| Formula | Space group | Functional | r2SCAN Weyl node separation Δk for the nodes nearest EF [Å⁻¹] |
|---|---|---|---|
| Sc2RhIn | P4/mmm, tetragonal | r²SCAN with spin-orbit coupling | 0.00 |
| Ag2HgGeO4 | Fmm2, orthorhombic | r²SCAN with spin-orbit coupling | 0.00 |